First-principles data

Crystal; Space group; Case; Method; Remark; Result; measured
ordered Sn₀.₁₂₅Ge₀.₆₂₅Si₀.₂₅; Pmm2, orthorhombic; lead-for-tin substitution, 1 out of 4; MS0; doubtful: it includes the strain energy of another functional's geometry; substitution energy E_sub 0.64 eV; -
BaTiRhP₂; I4̄m2, tetragonal; (100) surface plane, t_film = 3.9 Å; DFT-r2SCAN; -; electronic DOS in a window of about ±0.2 eV centered on the Fermi energy 0.657 states/eV per atom; -
TiNb₂Al₂; P4/mbm, tetragonal; neutral hydrogen interstitial defect, calculated in a cell of 30 atoms; DFT-PBEsol; -; electronic DOS in a window of about ±0.4 eV centered on the Fermi energy 0.688 states/eV per atom; -
Ir2Rh3; P21/m; (010) surface, 5.7 Å film; r2SCAN+SOC; doubtful: it includes the strain energy of another functional's geometry; specific surface energy 2.83 J/m²; -
Cs₂MgZnAg₂S₄; C222, orthorhombic; -; optB88-vdW; -; volume 26.6 Å³/atom; -
Cd₄ZnSTe₄; Imm2, orthorhombic; -; Stillinger-Weber (force field); -; "modulus of rigidity (Hill average) 22.29 GPa; aggregate Young's modulus Y (VRH) 57.84 GPa; Poisson's ratio (Hill) 0.297; longitudinal wave speed cL in a polycrystal 3.685 km s⁻¹; aggregate shear-wave velocity VS 1.980 km s⁻¹; Debye temperature (elastic) 209.8 K"; -
Mg₂CoCu₃O₆; Pm, monoclinic; -; DFT-r2SCAN; -; theoretical energy gap 0.00 eV; -
Rb₂K₂LiAgAs₂; P1̄, triclinic; -; DFT-HSE06; -; theoretical energy gap 1.67 eV; -
Sr₂Zr₂Sb₂OF₂; I4/mmm, tetragonal; -; r2SCAN+SOC; -; electronic DOS in a window of about ±0.4 eV centered on the Fermi energy 0.270 states/eV per atom; -
CrAl7; Fm-3m; neutral Al-on-Cr antisite, 32-atom cell; DFT-HSE06; -; "electronic DOS in a window of about ±0.4 eV centered on the Fermi energy 0.313 states/eV per atom; spin polarization near the Fermi level -5.97 %; net spin magnetic moment per cell 12.01 Bohr magnetons; largest on-site spin moment 3.700 Bohr magnetons"; -
Sr₃MgO; Pm3̄m, cubic; neutral oxygen vacancy, calculated in a cell of 40 atoms; DFT-PBEsol; -; electronic DOS in a window of about ±0.4 eV centered on the Fermi energy 0.774 states/eV per atom; -
Zn₂SiGeP₄; I4̄, tetragonal; -; DFT-HSE06; -; bulk modulus B0 87 GPa; -
stannite Cu₂ZnSiTe₄; I4̄2m, tetragonal; vanadium-for-zinc substitution, 1 out of 5; DFT-r2SCAN; doubtful: the run may have ended in a false, metastable or unconverged electronic or spin state; theoretical electronic gap between occupied and empty levels 0.000 eV; -
Ta₃WMo₈; Immm, orthorhombic; (001) surface plane, t_film = 9.5 Å; DFT-r2SCAN; -; "average distance from each atom to its closest neighbor 2.618 Å; distance between the top and bottom atomic planes of the slab 7.973 Å; shortest interatomic contact 2.442 Å"; -
Cu₆Zn₅Al; Cmmm, orthorhombic; (010) surface plane, t_film = 18.9 Å; DFT-PBEsol; -; specific surface energy 1.41 J/m²; -
Sc₅Te₃; P6₃/mcm, hexagonal; molybdenum-for-scandium substitution (5-fold site), 1 out of 20; DFT (LDA); -; electronic DOS in a window of about ±0.4 eV centered on the Fermi energy 0.908 states/eV per atom; -
PdAu; Pmma, orthorhombic; neutral antisite palladium on the gold sublattice, calculated in a cell of 32 atoms; DFT-HSE06; -; electronic DOS in a window of about ±0.4 eV centered on the Fermi energy 0.576 states/eV per atom; -
ordered CoSe₀.₇₅S₁.₂₅; R3, rhombohedral; -; DFT-r2SCAN; -; volume 14.5 Å³/atom; -
WV2O6; P42/mnm; P substituting for O (site 1 of 2), 1 in 24; DFT-r2SCAN; -; "electronic DOS in a window of about ±0.4 eV centered on the Fermi energy 0.322 states/eV per atom; spin polarization near the Fermi level 96.56 %; net spin magnetic moment per cell 15 Bohr magnetons; largest on-site spin moment 1.621 Bohr magnetons"; -
InAlSe2; C2/c; (001) surface, 7.4 Å film; DFT (LDA); -; conduction band minimum below the vacuum level 3.77 eV; -
Cu₁₇In₂; R3̄m, rhombohedral; nickel-for-copper substitution (14-fold site), 1 out of 34; BEEF-vdW; -; electronic DOS in a window of about ±0.4 eV centered on the Fermi energy 0.348 states/eV per atom; -
alpha-TiO; -; -; OFR2; doubtful: it includes the strain energy of another functional's geometry; ΔEf -2.65 eV/atom; formation enthalpy = -542.66 kJ/mol (alpha)
Bi₃SbSe₈; P1, triclinic; -; DFT (LDA); -; theoretical energy gap 0.42 eV; -
Mg3Y3Rh2Zn; P31m; Ti substituting for Y, 1 in 9; DFT-r2SCAN; -; substitution energy E_sub 1.33 eV; -